We ran r²SCAN on NbMoCo (space group Fddd, orthorhombic) and found that its unscreened plasma energy of free electrons is 2.74 eV, its least unscreened plasma energy over polarisations is 2.15 eV, its lowest plasmon is 10.08 eV, its sunlight absorbed by an opaque piece is 35 %, its daylight through a 10 nm film is 12 % and its width of hyperbolic range is 0.00 eV.

When CaRu2Ge2 (space group Fddd, orthorhombic) is calculated with r²SCAN, the unscreened plasma energy of free electrons is 1.61 eV, the least unscreened plasma energy over polarisations is 1.14 eV, the lowest plasmon is 17.15 eV, the sunlight absorbed by an opaque piece is 54 %, the daylight through a 10 nm film is 31 % and the width of hyperbolic range is 0.13 eV.

We ran r²SCAN on Sc2HfZn2 (space group Cmcm, orthorhombic) and found that its unscreened plasma energy of free electrons is 2.90 eV, its least unscreened plasma energy over polarisations is 1.80 eV, its lowest plasmon is 13.98 eV, its sunlight absorbed by an opaque piece is 46 %, its daylight through a 10 nm film is 24 % and its width of hyperbolic range is 0.00 eV.

When Zr3AuAl3Si2 (space group P-62m, hexagonal) is calculated with r²SCAN, the unscreened plasma energy of free electrons is 2.08 eV, the lowest plasmon is 17.28 eV, the sunlight absorbed by an opaque piece is 45 %, the daylight through a 10 nm film is 21 %, the width of hyperbolic range is 0.00 eV and the mean interband ε2 from 800 to 2500 nm is 38.

When Sr3Ag2Sn4 (space group C2/m, monoclinic) is calculated with r²SCAN, the unscreened plasma energy of free electrons is 3.08 eV, the least unscreened plasma energy over polarisations is 1.86 eV, the lowest plasmon is 11.60 eV, the sunlight absorbed by an opaque piece is 52 %, the daylight through a 10 nm film is 26 % and the width of hyperbolic range is 0.00 eV.

We ran r²SCAN on PtCu2Zn (space group P4/mmm, tetragonal) and found that its unscreened plasma energy of free electrons is 6.47 eV, its least unscreened plasma energy over polarisations is 4.89 eV, its plasmonic quality −ε1/ε2 at 633 nm is 0.66, its sunlight absorbed by an opaque piece is 32 %, its daylight through a 10 nm film is 25 % and its width of hyperbolic range is 0.00 eV.

We ran r²SCAN on Ti4Co3Ni (space group R-3m) and found that its unscreened plasma energy of free electrons is 3.35 eV, its lowest plasmon is 8.55 eV, its sunlight absorbed by an opaque piece is 47 %, its daylight through a 10 nm film is 26 %, its width of hyperbolic range is 0.00 eV and its mean interband ε2 from 800 to 2500 nm is 29.

When Sr2ScRhO6 (space group Fm-3m, cubic) is calculated with r²SCAN, the unscreened plasma energy of free electrons is 2.08 eV, the lowest plasmon is 0.91 eV, the width of clear window above plasmon is 0.30 eV, the sunlight absorbed by an opaque piece is 78 %, the daylight through a 10 nm film is 80 % and the mean interband ε2 from 800 to 2500 nm is 0.97.

When Ba3PdAu3 (space group Imm2, orthorhombic) is calculated with r²SCAN, the unscreened plasma energy of free electrons is 2.83 eV, the least unscreened plasma energy over polarisations is 2.59 eV, the lowest plasmon is 7.29 eV, the sunlight absorbed by an opaque piece is 53 %, the daylight through a 10 nm film is 40 % and the width of hyperbolic range is 0.00 eV.

We ran r2SCAN+rVV10 on CmAs (space group Fm-3m, cubic) and found that its unscreened plasma energy of free electrons is 2.09 eV, its lowest plasmon is 12.36 eV, its sunlight absorbed by an opaque piece is 63 %, its daylight through a 10 nm film is 40 % and its mean interband ε2 from 800 to 2500 nm is 11.

We ran r²SCAN on HfPdZnAl (space group F-43m, cubic) and found that its unscreened plasma energy of free electrons is 5.40 eV, its lowest plasmon is 13.90 eV, its interband onset is 0.75 eV, its plasmonic quality −ε1/ε2 at 633 nm is 0.21, its sunlight absorbed by an opaque piece is 46 % and its daylight through a 10 nm film is 34 %.

When RbTl4F12 (space group Im-3m, cubic) is calculated with r²SCAN, the unscreened plasma energy of free electrons is 2.70 eV, the lowest plasmon is 1.72 eV, the interband onset is 4.63 eV, the width of clear window above plasmon is 2.91 eV, the sunlight absorbed by an opaque piece is 59 % and the daylight through a 10 nm film is 99 %.